Simulation summary

With DD-PBE0 on HSE06 geometries, we obtain for a carbon–vacancy defect pair (C(N)–V(Al)) in 2H-AlN (charge -1, spin 1/2, about Cs symmetry, nucleus: Al with 4 N at 1.87 to 1.89 Å, 1.87 Å from the atom with the most spin, mean of 2 alike) (remark: this charge is never the stable one) an e²qQ/h of ²⁷Al of -3.57 MHz and an atomic spin population (Voronoi partitioning) of 0.000 electrons.
Calculations on a hydrogen–oxygen defect pair (H(i)–O(i)) in sapphire (Al2O3) (charge 0, spin 1/2, about C1 symmetry, nucleus: Al with 6 O at 1.82 to 2.04 Å, 2.31 Å from the atom with the most spin) with PBEsol on HSE06 geometries (remark: this charge is never the stable one) yield an e²qQ/h of ²⁷Al of 6.30 MHz and an atomic spin population (Voronoi partitioning) of -0.004 electrons.